DFT results

Crystal  System  Functional  Remark  Change in the vacuum level from the unmodified surface, with potentials aligned deep in the slab [eV]
initially bare anatase TiO2(001), after adsorbing 0.8 HCl per nm²  1.28 nm² cell  r²SCAN+rVV10  a rebuilt layer, which a real surface needn't reach; the starting surface has a lower form  0.53
F-covered GaN(0001) having three F atoms for each four uppermost Ga, at an adsorbed HF coverage of 1.0 nm⁻²  lateral cell area of 1.05 nm²  HSE06//r²SCAN+rVV10  the polar slab has an unscreened field  -0.65
S-covered Si(100) at 3.4 S atoms/nm², starting from the clean p(2×2) buckled-dimer surface  lateral cell area of 1.18 nm²  rev-vdW-DF2//r²SCAN+rVV10  a rebuilt layer, which a real surface needn't reach; r2SCAN+rVV10 missed its lab check on level shifts  0.57
diamond(111), with one H on each top C atom, after adsorbing 1.1 HF per nm²  0.88 nm² cell  HSE06//r²SCAN+rVV10  a rebuilt layer, which a real surface needn't reach; r2SCAN+rVV10 missed its lab check on level shifts; this coverage is unstable against its neighbours, or a lower structure was missed  0.42
HCl/GaAs(110) (4.4 molecules nm⁻² adsorbed on the clean surface)  lateral cell area of 1.35 nm²  rev-vdW-DF2//r²SCAN+rVV10  r2SCAN+rVV10 missed its lab check on level shifts  1.06
initially bare rutile GeO₂(110) surface at HF coverage of 3.7 nm⁻²  lateral cell area of 1.07 nm²  RPBE//r²SCAN+rVV10  sensitive to the slab's thickness  -0.16
fluorinated monoclinic HfO2(001), with 7.6 bridging F per nm², after adsorbing 3.8 HF per nm²  1.05 nm² cell  HSE06//r²SCAN+rVV10  the starting surface has a lower form  0.25
fluorinated ZnO(10-10) (wurtzite, rearranged, with F) following O → 2 F substitution at 4.5 sites/nm²  lateral cell area of 1.34 nm²  rev-vdW-DF2//r²SCAN+rVV10  a rebuilt layer, which a real surface needn't reach  -0.02